{"formula": "B2AsP", "sg": "P3m1", "case": "3:3 superlattice", "xc": "PBEsol", "calculated E_g [eV]": 0.85}
{"formula": "Li2AgBiBr6", "sg": "R3", "case": "+3% (0001) biaxial strain", "xc": "PBEsol+D3(BJ)", "calculated E_g [eV]": 2.37}